{"formula": "a 5-layer stack of H-MoTe2 in AbA BcB CaC BcB CaC stacking", "case": "sites lettered from the bottom, anions in capitals", "xc": "rev-vdW-DF2", "remark": "not checked against measurements; sensitive to the choice of valence shells", "perpendicular separation of neighbouring atomic planes across the gap between layers 1 and 2 from the bottom [Å]": 3.436, "perpendicular separation of neighbouring atomic planes across the gap between layers 2 and 3 from the bottom [Å]": 3.441, "perpendicular separation of neighbouring atomic planes across the gap between layers 3 and 4 from the bottom [Å]": 3.445, "perpendicular separation of neighbouring atomic planes across the gap between layers 4 and 5 from the bottom [Å]": 3.442}